Relaxed structures from a DFT study of these cases:
- an O vacancy with added 2 H near the interface of amorphous HfO2 on amorphous SiO2
- an O vacancy near the interface of amorphous HfO2 on amorphous SiO2

They can include metastable forms and reference structures, such as a clean host or a free molecule. Learned potentials proposed many of the starting structures, and made any amorphous part.

A periodic cell (H2Hf40O149Si35), relaxed in r2SCAN:
226
Lattice="11 0 0 0 11 0 0 0 24.3671" pbc="T T T"
O 6.956 3.696 0.019
O 5.253 10.225 0.021
Si 7.934 2.392 0.135
Hf 8.027 7.354 0.158
Hf 3.288 10.815 0.167
O 0.721 8.782 0.548
O 1.188 3.244 0.556
O 6.976 1.28 0.902
Hf 4.328 7.68 0.862
O 9.261 2.824 1.012
Hf 10.598 4.622 1.147
O 1.642 0.289 1.21
O 6.253 8.023 1.243
O 9.011 8.728 1.416
Hf 10.798 10.467 1.392
O 8.733 5.824 1.457
Hf 7.245 10.093 1.487
O 3.971 0.931 1.827
O 3.376 9.29 1.882
O 8.965 0.175 1.984
Hf 2.2 2.102 2.056
O 0.69 5.879 2.262
O 3.496 6.758 2.445
O 4.189 3.424 2.494
Hf 5.659 1.992 2.645
O 0.146 1.372 2.802
O 7.382 3.049 2.944
O 5.821 10.819 2.907
O 0.227 9.185 2.99
Hf 9.245 1.913 3.081
O 9.848 4.135 3.203
Hf 7.937 5.003 3.199
Hf 1.684 7.688 3.178
O 7.57 9.214 3.345
O 1.5 3.437 3.394
Hf 9.363 8.343 3.424
Hf 3.736 10.483 3.476
Hf 4.094 5.147 3.626
O 6.042 5.579 3.592
O 2.532 1.015 3.891
Hf 0.461 5.015 4.298
O 8.41 6.712 4.303
O 8.218 0.655 4.391
O 10.995 7.144 4.381
O 2.269 6.007 4.543
O 2.792 8.784 4.466
O 5.428 1.701 4.601
Hf 6.682 10.205 4.858
Hf 1.19 2.017 5.03
O 10.077 2.345 5.125
O 4.685 10.245 5.218
O 4.003 3.924 5.274
O 9.378 9.14 5.335
O 7.688 4.471 5.399
O 6.2 8.247 5.435
O 4.556 6.347 5.53
O 0.363 0.209 5.74
Hf 6.636 6.296 5.71
O 1.403 3.921 5.785
O 10.255 5.314 5.977
Hf 9.275 0.342 6.093
Hf 4.189 8.418 6.1
Hf 9.964 7.343 6.2
Hf 4.57 2.251 6.319
Hf 9.136 3.64 6.493
Hf 2.891 5.207 6.532
O 2.547 1.664 6.591
O 7.377 10.676 6.707
O 8.18 6.888 7.026
O 0.552 8.149 7.123
O 8.49 1.858 7.169
Hf 0.886 10.18 7.324
O 2.826 9.721 7.419
O 4.997 0.619 7.542
O 3.34 7.052 7.473
O 6.059 2.922 7.559
O 5.19 8.848 7.838
O 0.147 3.064 7.891
O 3.565 3.738 7.89
O 1.355 5.628 7.884
O 9.891 10.424 7.865
O 6.03 5.824 7.954
Hf 6.888 1.017 8.247
O 8.956 4.358 8.349
Hf 1.97 2.309 8.471
Hf 1.799 7.521 8.722
O 1.002 0.55 8.809
Hf 7.947 6.089 8.909
Hf 4.141 10.384 8.947
Hf 10.962 4.679 9.062
Hf 5.286 4.027 9.203
O 9.952 6.58 9.194
Hf 5.073 7.441 9.241
O 3.457 1.325 9.493
O 0.562 9.005 9.641
O 6.228 10.477 9.592
O 8.558 1.156 9.697
O 7.087 7.678 9.734
O 3.338 8.491 9.676
O 4.126 5.775 9.825
Hf 10.244 10.905 9.869
O 6.109 2.233 10.042
O 1.542 3.641 10.106
O 7.05 4.646 10.126
O 1.273 6.324 10.359
Hf 8.122 2.925 10.64
O 9.998 3.746 10.708
O 9.237 9.309 10.755
Hf 10.541 7.652 10.873
O 4.115 3.666 10.99
Hf 7.199 9.381 10.985
O 4.017 10.603 11.232
O 10.869 1.066 11.32
Hf 2.833 5.24 11.315
O 5.267 8.348 11.251
Hf 4.289 1.705 11.384
Hf 0.5 2.863 11.811
O 9.001 6.604 11.766
Si 4.289 9.303 12.152
O 7.422 10.891 12.21
O 2.458 1.75 12.374
O 7.917 2.452 12.49
H 1.841 4.147 12.518
O 0.526 7.417 12.565
O 5.5 1.571 12.911
O 7.346 8.155 12.932
O 3.008 8.706 12.937
O 3.488 6.059 12.996
Si 7.061 1.195 13.087
Si 8.451 6.956 13.224
O 10.667 3.726 13.34
O 5.287 9.704 13.4
Si 1.86 1.167 13.776
O 1.54 10.603 13.778
H 0.536 1.786 13.853
O 7.773 5.751 14.069
Si 0.133 7.262 14.112
Si 6.253 8.62 14.095
O 9.555 7.652 14.191
Si 2.232 9.238 14.27
Si 4.27 6.142 14.407
O 5.46 7.264 14.402
O 7.44 0.905 14.638
O 4.798 4.626 14.66
Si 10.765 4.283 14.822
O 0.301 5.808 14.778
O 1.107 8.277 14.894
O 2.803 1.578 14.993
O 7.129 9.307 15.253
O 9.296 4.079 15.441
Si 8.046 5.065 15.523
O 3.262 9.528 15.476
O 3.524 6.567 15.813
Si 7.651 10.778 15.757
O 0.713 3.502 15.855
Si 5.273 3.949 16.061
O 6.854 4.163 16.094
O 4.921 2.39 16.194
O 9.195 10.791 16.258
Si 3.456 1.789 16.452
O 8.435 6.197 16.62
O 0.366 1.132 16.965
Si 3.413 9.853 17.042
O 6.765 0.088 17.071
Si 0.922 2.659 17.209
O 3.505 0.423 17.263
O 4.477 4.652 17.288
Si 4.161 6.236 17.29
O 2.516 2.701 17.392
Si 9.973 0.478 17.502
O 5.634 6.867 17.556
O 4.834 9.334 17.571
O 2.305 9.178 17.993
Si 8.844 5.84 18.145
O 9.119 1.683 18.195
Si 6.129 10.092 18.156
O 8.846 4.256 18.387
O 3.15 6.717 18.442
O 10.233 6.555 18.527
O 0.215 3.213 18.556
O 7.076 8.84 18.563
O 10.235 10.399 18.671
Si 6.493 7.346 18.841
Si 9.654 3.008 18.971
O 7.736 6.399 19.145
Si 2.531 8.05 19.138
O 5.822 10.982 19.464
O 1.139 7.715 19.796
Si 10.633 7.225 19.943
O 5.655 7.218 20.196
Si 9.746 10.122 20.192
O 9.759 8.522 20.375
O 3.485 8.581 20.355
O 8.257 10.671 20.471
O 9.46 2.875 20.578
Si 6.831 0.395 20.65
O 7.017 1.99 20.717
O 10.499 6.115 21.119
Si 4.51 7.656 21.216
O 10.738 10.909 21.206
Si 8.155 2.804 21.541
O 3.696 6.362 21.734
O 7.612 4.279 21.898
O 6.145 10.923 22.031
O 5.286 8.455 22.416
Si 0.325 0.37 22.635
O 0.898 1.904 22.563
O 5.078 4.317 22.648
O 0.996 7.53 22.635
Si 10.655 6.567 22.673
O 2.486 4.158 22.777
Si 3.744 5.208 22.886
O 1.631 10.324 22.914
O 8.407 2.038 22.968
Si 6.588 4.653 23.109
Si 6.079 9.713 23.069
O 9.398 7.42 23.151
Si 1.912 2.809 23.471
Si 1.515 8.738 23.541
O 6.758 6.172 23.552
O 10.789 5.323 23.701
O 3.114 8.702 23.841
O 7.489 9.354 23.77
O 10.374 0.108 23.884
O 3.082 1.796 23.969
O 3.851 5.988 24.288

A periodic cell (H2Hf40O149Si35, charge +1, net moment 1 μB), relaxed in r2SCAN:
226
Lattice="11 0 0 0 11 0 0 0 24.3671" pbc="T T T"
O 7.048 3.699 0.079
Si 7.998 2.376 0.189
Hf 8.041 7.362 0.151
Hf 3.306 10.764 0.243
O 1.208 3.272 0.582
O 0.798 8.707 0.552
O 7.029 1.26 0.934
Hf 4.337 7.604 0.915
O 9.313 2.805 1.088
Hf 10.605 4.627 1.152
O 6.251 8.017 1.242
O 1.611 0.266 1.29
Hf 10.807 10.357 1.342
O 9.044 8.721 1.411
O 8.723 5.83 1.485
Hf 7.262 10.094 1.488
O 3.969 0.893 1.894
O 3.42 9.275 1.897
O 9.031 0.147 1.991
Hf 2.212 2.103 2.095
O 0.656 5.881 2.297
O 4.174 3.377 2.532
O 3.447 6.703 2.487
Hf 5.653 1.958 2.717
O 5.827 10.798 2.938
O 0.188 1.47 2.962
O 7.377 3.017 2.982
O 0.209 9.134 3.001
Hf 9.252 1.893 3.105
O 9.821 4.135 3.24
Hf 7.903 4.973 3.192
Hf 1.641 7.638 3.222
O 7.549 9.155 3.316
O 1.568 3.502 3.436
Hf 9.341 8.297 3.423
Hf 3.711 10.463 3.516
O 5.975 5.5 3.63
Hf 3.995 5.075 3.676
O 2.546 1.019 3.962
Hf 0.392 5 4.341
O 8.341 6.671 4.325
O 8.175 0.607 4.372
O 10.916 7.11 4.421
O 2.748 8.763 4.491
O 2.195 5.997 4.611
O 5.356 1.696 4.656
Hf 6.665 10.117 4.852
Hf 1.121 1.995 5.025
O 9.992 2.332 5.194
O 4.675 10.187 5.236
O 3.885 3.889 5.347
O 9.285 9.105 5.333
O 7.637 4.425 5.447
O 6.146 8.187 5.443
O 4.486 6.295 5.582
O 0.277 0.173 5.715
Hf 6.549 6.231 5.66
O 1.275 3.895 5.844
O 10.178 5.301 6.05
Hf 9.197 0.35 6.076
Hf 4.127 8.368 6.126
Hf 9.829 7.304 6.225
Hf 4.429 2.196 6.36
Hf 9.072 3.624 6.571
Hf 2.763 5.162 6.595
O 2.409 1.641 6.666
O 7.302 10.649 6.708
O 8.039 6.795 7.055
O 0.457 8.052 7.143
O 8.372 1.837 7.168
Hf 0.824 10.078 7.247
O 2.765 9.702 7.369
O 4.902 0.551 7.542
O 3.185 7.024 7.483
O 5.906 2.884 7.621
O 9.787 10.346 7.816
O 5.096 8.766 7.9
O 0.012 3.065 8.012
O 3.412 3.706 7.971
O 1.255 5.545 8.041
O 5.825 5.769 8.096
Hf 6.778 0.972 8.224
O 8.799 4.256 8.499
Hf 1.807 2.26 8.577
O 0.912 0.422 8.757
Hf 1.686 7.447 8.798
Hf 7.789 6.044 8.936
Hf 4.026 10.333 8.942
Hf 5.109 4.017 9.239
Hf 10.825 4.672 9.201
O 9.788 6.522 9.251
Hf 4.925 7.377 9.321
O 3.358 1.276 9.498
O 0.442 8.981 9.587
O 6.116 10.467 9.628
O 8.473 1.158 9.664
O 3.204 8.486 9.686
Hf 10.129 10.87 9.717
O 6.963 7.618 9.809
O 3.829 5.784 9.944
O 5.974 2.204 10.078
O 6.874 4.641 10.206
O 1.434 3.662 10.262
O 1.083 6.338 10.53
Hf 7.966 2.935 10.585
O 9.071 9.312 10.613
O 9.886 3.631 10.866
Hf 10.411 7.722 10.884
O 3.98 3.62 11.047
Hf 7.071 9.359 11.005
Hf 4.257 1.651 11.346
O 5.143 8.308 11.285
O 3.902 10.57 11.253
Hf 2.623 5.106 11.416
O 10.421 0.686 11.706
Hf 0.342 2.55 11.704
O 9.028 6.637 11.928
Si 4.194 9.285 12.185
O 7.461 10.88 12.216
O 2.326 1.734 12.276
H 9.768 0.385 12.357
O 7.829 2.446 12.45
O 0.297 8.091 12.585
O 5.435 1.498 12.906
O 0.997 4.112 12.952
O 3.439 5.905 13.032
O 7.279 8.185 12.995
O 2.935 8.697 13.009
Si 7.007 1.176 13.066
Si 8.413 7.035 13.346
O 5.245 9.729 13.376
Si 1.897 1.337 13.794
H 0.469 1.815 13.82
O 1.78 10.779 14.023
Si 0.048 7.617 14.099
O 7.732 5.822 14.161
Si 6.171 8.657 14.15
O 9.619 4.049 14.256
Si 0.2 4.511 14.353
Si 4.306 6.039 14.384
O 0.413 6.09 14.425
O 5.352 7.302 14.414
O 9.454 7.778 14.358
Si 2.295 9.298 14.384
O 7.448 0.93 14.604
O 5.054 4.609 14.602
O 2.822 2.087 14.843
O 1.032 8.515 15
Si 8.402 4.712 15.144
O 7.035 9.386 15.308
O 3.419 9.362 15.533
O 0.704 3.838 15.726
O 7.208 3.788 15.755
O 3.454 6.292 15.757
Si 7.66 10.847 15.769
Si 5.591 3.902 15.968
O 9.222 10.894 16.238
O 4.934 2.439 16.255
Si 3.389 1.985 16.37
O 9.175 5.398 16.388
O 0.286 1.445 16.798
O 3.062 0.519 16.931
Si 3.368 9.947 17.042
O 6.865 0.282 17.095
Si 0.876 2.957 17.074
O 5.057 4.812 17.216
Si 4.183 6.193 17.213
O 2.481 2.949 17.302
Si 10.006 0.658 17.449
O 5.279 7.357 17.464
O 4.786 9.861 17.715
Si 8.935 5.72 17.954
O 2.381 9.056 17.951
O 7.603 6.554 18.118
O 9.149 1.818 18.221
Si 6.183 10.376 18.227
O 0.142 3.494 18.417
O 3.068 6.453 18.356
O 10.184 6.563 18.509
Si 6.439 7.514 18.586
O 7.017 9.03 18.566
O 10.393 10.594 18.607
O 8.699 4.351 18.771
Si 2.598 7.866 19.044
Si 9.681 3.115 19.052
O 5.97 0.264 19.535
O 1.207 7.618 19.758
Si 10.665 7.237 19.892
O 5.925 7.093 20.068
Si 9.899 10.213 20.113
O 3.665 8.362 20.173
O 9.861 8.605 20.232
O 8.425 10.786 20.429
Si 7.023 0.529 20.712
O 9.685 2.875 20.667
O 7.213 2.117 20.81
O 10.468 6.17 21.102
Si 4.74 7.548 21.084
O 10.921 10.897 21.172
Si 8.375 2.871 21.637
O 3.946 6.283 21.707
O 7.832 4.343 22.014
O 6.353 10.994 22.069
O 5.417 8.511 22.224
Si 0.431 0.336 22.634
O 0.989 1.876 22.61
O 1.039 7.507 22.612
O 5.213 4.228 22.668
Si 10.666 6.582 22.662
O 2.603 4.116 22.792
Si 3.888 5.145 22.879
O 8.561 2.061 23.049
Si 6.134 9.733 23.02
O 1.734 10.288 22.964
Si 6.699 4.638 23.15
O 9.429 7.455 23.159
Si 1.975 2.806 23.524
Si 1.601 8.675 23.541
O 6.776 6.172 23.564
O 10.785 5.336 23.702
O 10.435 0.022 23.838
O 7.503 9.341 23.8
O 3.193 8.616 23.858
O 3.097 1.79 24.114
O 3.943 5.926 24.288
O 5.259 10.251 24.306

A periodic cell (H2Hf40O149Si35, charge +1, net moment 1 μB), relaxed in r2SCAN:
226
Lattice="11 0 0 0 11 0 0 0 24.3671" pbc="T T T"
O 6.945 3.682 0.028
O 5.224 10.236 0.022
Si 7.932 2.383 0.126
Hf 8.002 7.358 0.136
Hf 3.256 10.809 0.179
O 0.697 8.767 0.529
O 1.169 3.256 0.603
O 6.984 1.266 0.905
Hf 4.307 7.669 0.871
O 9.258 2.818 1.01
Hf 10.555 4.631 1.123
O 1.61 0.298 1.238
O 6.229 8.028 1.248
O 8.712 5.817 1.44
O 8.999 8.723 1.409
Hf 10.786 10.432 1.363
Hf 7.24 10.091 1.481
O 3.951 0.916 1.844
O 3.332 9.271 1.905
O 8.983 0.167 1.996
Hf 2.203 2.109 2.08
O 0.659 5.863 2.284
O 4.159 3.404 2.491
O 3.465 6.743 2.466
Hf 5.652 1.984 2.633
O 0.17 1.437 2.881
O 7.374 3.036 2.943
O 5.815 10.819 2.911
O 0.222 9.179 2.985
Hf 9.237 1.91 3.082
O 9.83 4.129 3.2
Hf 7.903 4.999 3.174
Hf 1.686 7.706 3.202
O 7.561 9.214 3.34
Hf 9.348 8.339 3.417
O 1.561 3.452 3.521
Hf 3.738 10.471 3.479
Hf 4.06 5.125 3.625
O 6.008 5.554 3.586
O 2.524 0.982 3.9
Hf 0.412 5.036 4.268
O 8.389 6.702 4.272
O 8.209 0.652 4.398
O 10.99 7.157 4.387
O 2.792 8.775 4.497
O 5.416 1.716 4.592
O 2.245 5.975 4.593
Hf 6.684 10.205 4.854
Hf 1.147 1.932 5.017
O 10.056 2.335 5.134
O 4.686 10.255 5.232
O 3.951 3.922 5.29
O 9.348 9.128 5.337
O 7.666 4.472 5.384
O 6.2 8.251 5.441
O 4.552 6.356 5.536
O 0.335 0.161 5.729
Hf 6.643 6.297 5.707
O 1.37 3.876 5.851
O 10.247 5.316 5.946
Hf 9.251 0.337 6.11
Hf 4.208 8.434 6.118
Hf 9.976 7.363 6.206
Hf 4.567 2.242 6.312
Hf 9.114 3.645 6.47
O 2.541 1.633 6.581
Hf 2.944 5.263 6.56
O 7.36 10.691 6.712
O 8.192 6.882 7.015
O 0.557 8.184 7.121
O 8.506 1.867 7.198
Hf 0.875 10.209 7.358
O 3.407 7.057 7.525
O 2.805 9.7 7.482
O 4.985 0.631 7.561
O 6.058 2.925 7.551
O 0.235 3.179 7.666
O 1.358 5.692 7.823
O 5.203 8.874 7.85
O 3.573 3.75 7.893
O 6.05 5.828 7.946
O 9.878 10.414 7.878
Hf 6.883 1.028 8.261
O 9.012 4.382 8.323
Hf 2.026 2.312 8.47
Hf 1.821 7.577 8.713
O 0.929 0.643 8.801
Hf 7.961 6.096 8.907
Hf 10.988 4.739 9.029
Hf 4.169 10.382 8.98
Hf 5.303 4.028 9.211
O 9.975 6.606 9.179
Hf 5.095 7.448 9.245
O 3.448 1.322 9.504
O 0.58 9.04 9.645
O 6.243 10.487 9.6
O 8.555 1.162 9.708
O 7.11 7.689 9.721
O 3.36 8.491 9.709
O 4.173 5.776 9.842
Hf 10.225 10.918 9.894
O 6.112 2.243 10.049
O 1.513 3.628 10.034
O 7.078 4.642 10.11
O 1.288 6.322 10.307
Hf 8.132 2.924 10.66
O 10.013 3.745 10.652
O 9.252 9.308 10.778
Hf 10.556 7.658 10.877
O 4.094 3.669 10.981
Hf 7.212 9.385 11.004
O 5.29 8.358 11.249
O 4.041 10.615 11.239
O 10.847 1.072 11.344
Hf 2.859 5.285 11.324
Hf 4.282 1.718 11.415
O 9.005 6.607 11.734
Hf 0.508 2.87 11.787
Si 4.309 9.307 12.157
O 7.431 10.911 12.205
O 2.444 1.758 12.374
O 7.925 2.465 12.509
H 1.862 4.151 12.458
O 0.563 7.339 12.542
O 5.508 1.587 12.919
O 7.361 8.157 12.927
O 3.022 8.712 12.924
O 3.506 6.075 13.001
Si 7.069 1.203 13.102
Si 8.464 6.951 13.203
O 10.705 3.749 13.312
O 5.31 9.703 13.402
Si 1.845 1.164 13.781
O 1.539 10.598 13.755
H 0.521 1.78 13.86
O 7.786 5.747 14.045
Si 0.157 7.237 14.096
O 9.584 7.648 14.147
Si 6.274 8.618 14.104
Si 2.241 9.241 14.259
Si 4.287 6.145 14.419
O 5.48 7.262 14.405
O 7.443 0.9 14.647
O 4.801 4.623 14.653
Si 10.775 4.273 14.815
O 0.311 5.798 14.794
O 1.122 8.267 14.863
O 2.807 1.566 14.984
O 7.156 9.302 15.254
O 9.295 4.061 15.399
Si 8.053 5.055 15.502
O 3.267 9.534 15.464
O 0.708 3.479 15.846
O 3.537 6.568 15.818
Si 7.671 10.774 15.766
Si 5.279 3.94 16.052
O 6.86 4.156 16.072
O 4.927 2.38 16.176
O 9.218 10.793 16.249
Si 3.461 1.783 16.445
O 8.446 6.187 16.595
O 0.387 1.121 16.974
Si 3.423 9.849 17.034
O 6.794 0.075 17.085
Si 0.933 2.652 17.21
O 3.503 0.42 17.261
O 4.489 4.641 17.281
Si 4.164 6.223 17.299
O 2.528 2.706 17.378
Si 9.988 0.475 17.502
O 4.85 9.335 17.547
O 5.629 6.862 17.577
O 2.321 9.159 17.98
Si 8.853 5.84 18.124
O 9.133 1.681 18.193
Si 6.137 10.082 18.16
O 8.869 4.255 18.359
O 3.142 6.691 18.447
O 10.233 6.572 18.508
O 0.23 3.209 18.558
O 7.071 8.828 18.588
O 10.232 10.391 18.671
Si 6.495 7.33 18.86
Si 9.665 3.01 18.963
O 7.743 6.382 19.133
Si 2.534 8.036 19.13
O 5.819 10.975 19.464
O 1.137 7.723 19.793
Si 10.63 7.232 19.927
O 5.671 7.186 20.225
Si 9.742 10.123 20.191
O 3.495 8.561 20.345
O 9.758 8.524 20.382
O 8.257 10.675 20.481
Si 6.826 0.393 20.649
O 9.454 2.888 20.572
O 7.01 1.989 20.717
O 10.489 6.115 21.1
Si 4.511 7.64 21.219
O 10.741 10.915 21.202
Si 8.149 2.806 21.532
O 3.688 6.357 21.755
O 7.599 4.276 21.906
O 6.135 10.926 22.032
O 5.267 8.453 22.426
Si 0.312 0.373 22.633
O 0.88 1.911 22.599
Si 10.643 6.566 22.65
O 0.984 7.53 22.618
O 5.059 4.3 22.666
O 2.466 4.16 22.809
Si 3.732 5.201 22.901
O 1.625 10.33 22.927
O 8.408 2.039 22.963
Si 6.572 4.639 23.114
O 9.383 7.409 23.145
Si 6.051 9.719 23.069
Si 1.889 2.817 23.507
Si 1.504 8.731 23.526
O 6.735 6.158 23.563
O 10.781 5.323 23.686
O 7.463 9.356 23.777
O 10.354 0.094 23.875
O 3.097 8.696 23.855
O 3.054 1.806 24.025
O 3.842 5.978 24.309

A periodic cell (H2Hf40O149Si35, charge +1, net moment 1 μB), relaxed in r2SCAN:
226
Lattice="11 0 0 0 11 0 0 0 24.3671" pbc="T T T"
O 7.045 3.702 0.071
Hf 8.041 7.364 0.146
Si 7.994 2.379 0.189
Hf 3.31 10.767 0.242
O 1.211 3.276 0.577
O 0.804 8.716 0.563
O 7.025 1.262 0.932
Hf 4.335 7.602 0.915
O 9.307 2.808 1.09
Hf 10.605 4.623 1.155
O 6.249 8.014 1.235
O 1.618 0.269 1.289
O 9.04 8.725 1.407
Hf 10.809 10.373 1.354
O 8.72 5.833 1.483
Hf 7.257 10.094 1.484
O 3.971 0.895 1.893
O 3.423 9.277 1.897
O 9.022 0.147 1.992
Hf 2.214 2.108 2.09
O 0.651 5.884 2.297
O 4.165 3.376 2.529
O 3.439 6.7 2.482
Hf 5.648 1.957 2.722
O 0.176 1.461 2.947
O 5.823 10.797 2.94
O 7.37 3.02 2.981
O 0.201 9.137 3.003
Hf 9.241 1.891 3.106
O 9.813 4.138 3.239
Hf 7.898 4.976 3.189
Hf 1.632 7.638 3.217
O 7.536 9.148 3.309
O 1.554 3.501 3.428
Hf 9.331 8.295 3.414
Hf 3.71 10.466 3.514
O 5.965 5.497 3.631
Hf 3.985 5.073 3.674
O 2.538 1.019 3.954
Hf 0.385 5.001 4.342
O 8.332 6.67 4.321
O 8.158 0.606 4.37
O 10.908 7.113 4.417
O 2.746 8.759 4.488
O 2.186 5.998 4.609
O 5.337 1.691 4.657
Hf 6.661 10.109 4.852
Hf 1.114 1.991 5.019
O 9.982 2.332 5.186
O 4.669 10.183 5.238
O 3.879 3.881 5.342
O 9.261 9.105 5.322
O 7.631 4.425 5.444
O 6.132 8.179 5.447
O 4.468 6.294 5.575
O 0.257 0.174 5.693
Hf 6.533 6.221 5.659
O 1.271 3.891 5.838
O 10.168 5.306 6.046
Hf 9.179 0.352 6.082
Hf 4.116 8.366 6.119
Hf 9.818 7.312 6.213
Hf 4.409 2.182 6.366
Hf 9.071 3.621 6.562
Hf 2.763 5.154 6.593
O 2.389 1.617 6.661
O 7.288 10.644 6.713
O 8.03 6.795 7.046
O 0.437 8.073 7.136
O 8.346 1.845 7.157
Hf 0.795 10.108 7.242
O 2.737 9.674 7.374
O 3.215 7.008 7.516
O 4.891 0.534 7.552
O 5.89 2.87 7.617
O 9.781 10.357 7.802
O 5.085 8.782 7.902
O 10.996 3.07 7.991
O 3.404 3.695 7.958
O 1.237 5.568 8.005
O 5.819 5.758 8.066
Hf 6.771 0.973 8.23
O 8.782 4.253 8.492
Hf 1.78 2.261 8.587
O 0.895 0.416 8.775
Hf 1.653 7.457 8.773
Hf 7.781 6.033 8.914
Hf 3.993 10.315 8.926
Hf 5.094 3.997 9.245
Hf 10.823 4.679 9.189
O 9.765 6.522 9.261
Hf 4.871 7.335 9.27
O 3.359 1.275 9.485
O 8.421 1.15 9.649
O 0.403 8.976 9.612
O 3.175 8.46 9.684
O 6.109 10.457 9.698
O 6.946 7.628 9.783
Hf 10.12 10.833 9.773
O 3.825 5.736 9.943
O 5.964 2.203 10.07
O 1.448 3.694 10.203
O 6.865 4.64 10.187
Hf 7.997 2.952 10.548
O 1.071 6.337 10.507
O 9.015 9.273 10.653
O 9.902 3.632 10.824
Hf 10.414 7.699 10.906
Hf 7.01 9.256 10.992
O 3.973 3.591 11.07
O 5.106 8.213 11.245
O 3.859 10.524 11.208
Hf 4.247 1.62 11.312
Hf 2.592 5.071 11.417
O 10.356 0.761 11.549
Hf 0.351 2.454 11.621
O 9.063 6.589 11.963
H 8.673 0.118 12.139
Si 4.19 9.242 12.121
O 2.34 1.691 12.263
O 7.708 10.946 12.272
O 7.798 2.531 12.444
O 0.341 8.066 12.589
O 5.476 1.375 12.844
O 0.993 4.072 12.92
O 3.43 5.898 13.019
O 7.34 8.174 12.988
O 3.004 8.679 13.045
Si 7.044 1.271 13.101
O 5.386 9.723 13.175
Si 8.463 7.019 13.374
Si 1.888 1.312 13.78
H 0.462 1.76 13.797
O 1.81 10.751 14.03
Si 0.101 7.589 14.104
Si 6.201 8.66 14.1
O 9.604 4.062 14.244
O 7.735 5.853 14.211
Si 0.202 4.475 14.311
O 0.441 6.054 14.412
Si 4.306 6.056 14.359
O 5.339 7.34 14.358
O 9.506 7.77 14.375
Si 2.342 9.287 14.403
O 7.448 0.991 14.63
O 5.076 4.639 14.591
O 2.827 2.07 14.819
O 1.098 8.47 15.011
Si 8.413 4.716 15.16
O 7.017 9.432 15.261
O 3.483 9.38 15.539
O 0.685 3.794 15.692
O 3.471 6.32 15.738
O 7.21 3.795 15.761
Si 7.641 10.876 15.775
Si 5.593 3.924 15.961
O 4.931 2.462 16.228
Si 3.389 1.994 16.346
O 9.192 10.895 16.262
O 9.193 5.382 16.408
O 0.284 1.422 16.808
O 3.091 0.53 16.927
O 6.807 0.294 17.078
Si 0.866 2.943 17.054
Si 3.381 9.958 17.054
O 5.053 4.827 17.209
Si 4.197 6.218 17.195
O 2.474 2.95 17.277
O 5.309 7.37 17.428
Si 10 0.65 17.465
O 4.764 9.852 17.795
O 2.365 9.068 17.932
Si 8.943 5.714 17.968
O 7.614 6.556 18.126
O 9.145 1.812 18.235
Si 6.178 10.383 18.239
O 3.087 6.483 18.34
O 0.138 3.491 18.398
O 10.191 6.559 18.52
O 7.04 9.044 18.537
Si 6.452 7.529 18.568
O 10.385 10.582 18.616
O 8.7 4.348 18.788
Si 2.596 7.885 19.034
Si 9.687 3.113 19.056
O 5.991 0.272 19.547
O 1.212 7.62 19.752
Si 10.673 7.233 19.9
O 5.917 7.124 20.045
Si 9.903 10.205 20.128
O 3.653 8.381 20.171
O 9.865 8.598 20.247
O 8.431 10.777 20.454
Si 7.038 0.536 20.728
O 9.705 2.877 20.672
O 7.234 2.123 20.81
O 10.483 6.165 21.109
Si 4.735 7.566 21.072
O 10.93 10.894 21.177
Si 8.393 2.878 21.641
O 3.953 6.294 21.696
O 7.847 4.349 22.013
O 6.354 0.013 22.082
O 5.416 8.528 22.21
Si 0.437 0.339 22.64
O 0.995 1.879 22.608
O 5.221 4.236 22.649
O 1.042 7.51 22.62
Si 10.672 6.582 22.668
O 2.61 4.12 22.785
Si 3.895 5.152 22.866
Si 6.134 9.74 23.019
O 1.738 10.291 22.969
O 8.57 2.066 23.052
Si 6.705 4.643 23.141
O 9.433 7.456 23.157
Si 1.982 2.812 23.52
Si 1.602 8.68 23.55
O 6.779 6.177 23.553
O 10.787 5.336 23.707
O 10.44 0.028 23.844
O 7.503 9.341 23.794
O 3.197 8.618 23.859
O 3.102 1.795 24.112
O 3.951 5.929 24.277
O 5.263 10.252 24.311
